First-principles data

wurtzite-structure Al0.67Sc0.33N with 8.33% of its cation sites occupied by Ga, (0001) film at -1% biaxial strain, one quasi-random Al28Sc16Ga4N48 cell, single domain
functional: PBEsol
remark: not checked against measurements
second-order elastic constant C11: 300 GPa
second-order elastic constant C12: 153 GPa
second-order elastic constant C13: 133 GPa
second-order elastic constant C33: 217 GPa
second-order elastic constant C44: 86 GPa

Pca2₁ ZrO2 with Lu on 6.25% and Nb on 6.25% of the cation sites, stress-free, one quasi-random Zr28Lu2Nb2O64 cell, single domain, axis 1 the long one and 3 along the polarization as counted from fluorite
functional: PBEsol
remark: not checked against measurements
second-order elastic constant C11: 353 GPa
second-order elastic constant C22: 368 GPa
second-order elastic constant C33: 357 GPa
second-order elastic constant C23: 123 GPa
second-order elastic constant C13: 108 GPa
second-order elastic constant C12: 140 GPa